First-principles data

α-cristobalite SiO2(101) surface with 4.9 single silanol groups/nm², reaction O-H* + WCl6 → O-WCl5* + HCl (first ligand exchange), 1.63 nm² surface cell
functional: RPBE//r2SCAN+rVV10
remark: r2SCAN+rVV10 missed its lab check on barriers; a lower path may exist
activation barrier (from the adsorbed state): 1.22 eV
transition-state energy (relative to the separated reactants): 1.52 eV
reverse barrier (from the adsorbed products): 1.19 eV
overall barrier (largest rise from any state to a later one, desorption included): 1.52 eV

clean Ge(111)-2×2 with adatoms, reaction Sb(CH3)3(g) → Sb(CH3)2* + CH3* (dissociative adsorption; Sb(CH3)2 goes to the Ge adatom and CH3 to the Ge rest atom) at an adatom and the nearest rest atom (bare Ge and bare Ge), 1.66 nm² cell
functional: RPBE//r2SCAN+rVV10
remark: r2SCAN+rVV10 missed its lab check on barriers; a higher saddle may lie on the way; a spin crossing wasn't calculated; its electronic state is in doubt
activation barrier (from the adsorbed state): 1.18 eV
transition-state energy (relative to the separated reactants): 1.37 eV
reverse barrier: 2.10 eV
overall barrier (largest rise from any state to a later one): 1.37 eV